DFT results

| compound | symmetry | functional | shear modulus [GPa] | elastic modulus (E) [GPa] |
|---|---|---|---|---|
| CuHg3Be3AlTe8 | P-4 | r2SCAN+rVV10 | 25 | 65 |